zavaritskite (BiOF) [P4/nmm], (001) surface
functional: DFT-r2SCAN
surface energy γ: 0.22 J/m^2

BeAl₂O₄ (beryllium aluminate) [Fd3̄m, no. 227]
functional: DFT (LDA)
bulk modulus: 229 GPa
expt.: BeAl2O4 (chrysoberyl, Pnma): bulk modulus = 240 GPa (single crystal, 298 K, adiabatic)

ZrRe2 [R-3m], (0001) surface
functional: DFT-r2SCAN
surface energy γ: 2.90 J/m^2

BaLa₂O₄ [Pnma, no. 62]
functional: DFT-HSE06
average volume per atom: 17.9 A^3/atom

SnIr₂TeS₂ [P2₁, no. 4], (001)-oriented surface
functional: DFT-r2SCAN
adsorption energy of intact CH₄ (r²SCAN): -0.10 eV

AlGeS3 [R-3]
functional: optB86b-vdW
calculated density: 3.27 g/cm3
decomposition energy ΔEd (compound minus competing phases): 44 meV atom⁻¹

LaScN2 [P63/mmc]
functional: DFT-r2SCAN
magnetic moment per atom: 0.00 μB/atom

NbNi₄Bi [P4/nmm, no. 129]
functional: DFT-r2SCAN
magnetic moment per atom: 0.00 μB/atom

Hf4Ir2Pd2Sn2SbAs [R3m]
functional: DFT-r2SCAN
shear modulus G: 68 GPa
modulus of elasticity: 176 GPa

Hf7N8 [P-1]
functional: DFT-r2SCAN
ΔEf: -1.91 eV/atom

Ca4CdO5 [C2/m]
functional: HSE06 with spin-orbit coupling where it matters, over all directions
electron effective mass m*: 0.44 m0

Zn₇Be₂₄GeTe₃₂ [Cm, no. 8]
functional: r2SCANh
magnetic moment per atom: 0.00 μB/atom